InGaZnO₄ (amorphous, low density, 5.53 g/cm³), O atom (bonded to 2 Ga and 1 Zn; 3.85 Å from the defect) at an O vacancy holding one H (charge +1; as H on metal; the missing O was bonded to 1 In, 1 Ga and 1 Zn; nearest metals Zn at 1.9 Å, In at 2.1 Å, Ga at 2.7 Å, Zn at 3.4 Å and Zn at 3.4 Å) / HSE06 on r2SCAN geometries (remark: such values missed their lab check; a learned potential made the glass; includes a lasting rearrangement of the glass) / ¹⁷O QCC (C_Q) 5.43 MHz